{"compound": "LaY3Sb4 (lanthanum yttrium antimonide)", "space_group": "Cmmm", "method": "r2SCAN+rVV10", "wavelength at the reflectance minimum [nm]": 470, "reflectance at the dip minimum [%]": 37}
{"compound": "intermetallic Ca3Zn3Ga8", "space_group": "Immm", "method": "DFT-r2SCAN", "wavelength at the reflectance minimum [nm]": 670, "reflectance at the dip minimum [%]": 61}